Simulation summary

LiNi3AlO5 (Cm), (010) surface, slab: large by the study of adsorption in HSE06+D4 (starting from r2SCAN's structures) → HSE06+D4 adsorption energy of hydrogen 0.99 eV
intermetallic BaNi2Cu3 (Cmcm), (110) facet by RPBE (remark: relaxed again to a volume 8% larger than its try's) → energy of hydrogen adsorption with the revised Perdew–Burke–Ernzerhof (RPBE) functional -0.53 eV
Sc4O5 (I4/m), (001) surface by r²SCAN → r2SCAN energy change on adsorption of H2 without dissociation -0.11 eV
La6Ir3Cd (P21/m) by r2SCAN+rVV10 → mass density 8.31 g/cm3, decomposition energy ΔEd (compound minus competing phases) 29 meV/atom, cohesive energy 5.55 eV atom⁻¹, total DOS at the Fermi energy 0.73 per eV per atom
Sc6IrSb2 (P-62m) by r2SCAN+rVV10 (remark: the magnetic order is undecided) → site magnetic moment (max.) 0.34 μ_B, net magnetization 0.18 T, modulus of the electron spin polarization P(EF) 28 %, lowest energy among non-FM spin configurations, referenced to FM 4 meV per magnetic atom
thorium aluminum silicide (Th2Al3Si4) (Cmce), (010) facet by RPBE (remark: on (010), next to Al and Th) → DFT-RPBE N2 dissociation barrier starting from the gas-phase molecule 1.16 eV
Bi3In5S12 (P-1) by the study of doping limits (r2SCAN, against HSE06's band edges) → n-type doping limit below the conduction band minimum 0.38 eV, p-type pinning level E_pin − E_VBM 0.97 eV, larger of the n-type and p-type doping limits 0.97 eV
silver gallium aluminum telluride (Ag2GaAlTe4) (I-4), neutral Al-site vacancy by r2SCAN+rVV10 → vacancy-induced change in total magnetic moment 0.00 μ_B
yttrium iridium oxide (Y3IrO6) (R-3), Cd in an interstitial position by r2SCAN, against HSE06's band edges → donor ionisation energy (EC − ED) 2.82 eV, acceptor level above the VBM 1.03 eV, deepest defect transition level, from the nearer of the VBM and CBM 1.29 eV
calcium lanthanum germanide (Ca3La3Ge4) (Amm2) by r²SCAN → net magnetic moment μ 0.0 Bohr magnetons per atom
intermetallic YAg2Al3 (P6/mmm) by r²SCAN → atomic volume 19 Å³/atom
SrLaAl4 (F-43m) by r²SCAN → ΔEf -0.4 eV atom⁻¹
Cs10As2S8BrCl3 (Cm), (110) facet by r²SCAN → γ_surf 0.2 J/m^2
B2 LaMg (Pm-3m) by r²SCAN → minimum anti-site pair energy 1.08 eV
palladium bismuth selenide (Pd5BiSe) (P4/mmm) by r²SCAN → mass density 11.13 g/cm3, decomposition energy ΔEd (compound minus competing phases) 46 meV/atom, cohesive energy 3.82 eV atom⁻¹, total DOS at the Fermi energy 0.58 per eV per atom
intermetallic LaMgRu (C2/m) by r²SCAN → mass density 6.18 g/cm3, decomposition energy ΔEd (compound minus competing phases) 41 meV/atom, cohesive energy 4.18 eV atom⁻¹, total DOS at the Fermi energy 0.66 per eV per atom